Computed values

Calculations on amorphous 37.5HfO2-37.5SrO-15Ta2O5-10Nb2O5 (mol%) with r²SCAN with HSE06's shift (remark: a learned potential made the glass) yield a computed Tauc gap of 4.74 eV and a refractive index at 633 nm of 1.965.

Calculations on amorphous 64.2HfO2-32.1ZrO2-3.6La2O3 (mol%) with r²SCAN with HSE06's shift (remark: a learned potential made the glass) yield a computed Tauc gap of 5.11 eV and a refractive index at 633 nm of 2.137.

With r²SCAN with HSE06's shift, we obtain for amorphous Ge30In20Te50 (remark: a learned potential made the glass; this method failed a lab check: Tauc gap, between like materials) a computed Tauc gap of 0.448 eV.

Calculations on a-Al0.54Si0.46O1.28N0.3 with r²SCAN with HSE06's shift (remark: a learned potential made the glass) yield a computed Tauc gap of 5.54 eV and a refractive index at 633 nm of 1.676.

With r²SCAN with HSE06's shift, we obtain for amorphous Ti91Nb9 oxide (remark: a learned potential made the glass) a computed Tauc gap of 3.99 eV and a refractive index at 633 nm of 2.420.

Calculations on a-Si25Ge21Se54 with r²SCAN with HSE06's shift (remark: a learned potential made the glass; this method failed a lab check: Tauc gap, between like materials) yield a computed Tauc gap of 1.56 eV.

With r²SCAN with HSE06's shift, we obtain for a-Ge34S33Te33 (remark: a learned potential made the glass; this method failed a lab check: Tauc gap, between like materials) a computed Tauc gap of 0.904 eV.

Calculations on amorphous 70.5ZrO2-13.6Ta2O5-15.9HfO2 (mol%) with r²SCAN with HSE06's shift (remark: a learned potential made the glass) yield a computed Tauc gap of 4.95 eV and a refractive index at 633 nm of 2.180.

With r²SCAN with HSE06's shift, we obtain for amorphous 86.9Ta2O5-13.1TiO2 (mol%) (remark: a learned potential made the glass) a computed Tauc gap of 4.52 eV and a refractive index at 633 nm of 2.124.

With r²SCAN with HSE06's shift, we obtain for amorphous Al70Zr24Si6 oxide (remark: a learned potential made the glass) a computed Tauc gap of 5.51 eV and a refractive index at 633 nm of 1.799.

Calculations on a-Ge38Te35Se27 with r²SCAN with HSE06's shift (remark: a learned potential made the glass; this method failed a lab check: Tauc gap, between like materials) yield a computed Tauc gap of 0.697 eV.

Calculations on amorphous 66.3SiO2-21.3ZrO2-9B2O3-3.4P2O5 (mol%) with r²SCAN with HSE06's shift (remark: a learned potential made the glass) yield a computed Tauc gap of 6.07 eV and a refractive index at 633 nm of 1.586.

Calculations on amorphous 36.1Nb2O5-63.9TiO2 (mol%) with r²SCAN with HSE06's shift (remark: a learned potential made the glass) yield a computed Tauc gap of 4.17 eV and a refractive index at 633 nm of 2.280.

With r²SCAN with HSE06's shift, we obtain for amorphous Y83Si17 oxynitride with 43% N (remark: a learned potential made the glass) a computed Tauc gap of 3.41 eV and a refractive index at 633 nm of 2.210.

Calculations on a-Al0.75Ba0.25O1.069N0.204 with r²SCAN with HSE06's shift (remark: a learned potential made the glass) yield a computed Tauc gap of 4.61 eV and a refractive index at 633 nm of 1.764.

Calculations on amorphous 33.3Y2O3-38.7SiO2-28ZrO2 (mol%) with r²SCAN with HSE06's shift (remark: a learned potential made the glass) yield a computed Tauc gap of 5.60 eV and a refractive index at 633 nm of 1.895.

Calculations on amorphous Si59B41 oxide with r²SCAN with HSE06's shift (remark: a learned potential made the glass) yield a computed Tauc gap of 8.29 eV and a refractive index at 633 nm of 1.471.

With r²SCAN with HSE06's shift, we obtain for a-Ge22Te52Se26 (remark: a learned potential made the glass; this method failed a lab check: Tauc gap, between like materials) a computed Tauc gap of 0.848 eV.

Calculations on amorphous Al56Ba44 oxynitride with 23% N with r²SCAN with HSE06's shift (remark: a learned potential made the glass) yield a computed Tauc gap of 3.56 eV and a refractive index at 633 nm of 1.887.

With r²SCAN with HSE06's shift, we obtain for amorphous Si39As24Se37 (remark: a learned potential made the glass; this method failed a lab check: Tauc gap, between like materials) a computed Tauc gap of 1.77 eV.

Calculations on a-Ga30Ge14Te56 with r²SCAN with HSE06's shift (remark: a learned potential made the glass; this method failed a lab check: Tauc gap, between like materials) yield a computed Tauc gap of 0.798 eV.

Calculations on amorphous 63SnO2-27SiO2-10ZnO (mol%) with r²SCAN with HSE06's shift (remark: a learned potential made the glass) yield a computed Tauc gap of 2.87 eV and a refractive index at 633 nm of 1.890.

Calculations on amorphous 23.5Ta2O5-40.7ZrO2-35.8TiO2 (mol%) with r²SCAN with HSE06's shift (remark: a learned potential made the glass) yield a computed Tauc gap of 4.25 eV and a refractive index at 633 nm of 2.261.

With r²SCAN with HSE06's shift, we obtain for a-Si0.9Y0.1O0.818N0.755 (remark: a learned potential made the glass) a computed Tauc gap of 4.95 eV and a refractive index at 633 nm of 1.789.